DFT results

bare Rh(111), surface Rh atom (bonded to H and 9 Rh, and to Si of the adsorbate; 0.1 Å above the adsorbate-free surface's top heavy atom; one of 3 alike) beside reacted SiH4 (split into SiH (on Rh) and 3 × H (on Rh)), coverage 1.01 per nm²; RPBE ΔSCF on r2SCAN+rVV10 geometries (remark: its lab check passed, but had no case like this; other products may be lower); Rh 3d5/2 core-electron binding energy (CEBE) from EF on a scale anchored to one measured line 307.04 eV; XPS chemical shift of Rh 3d5/2 from the substrate component -0.18 eV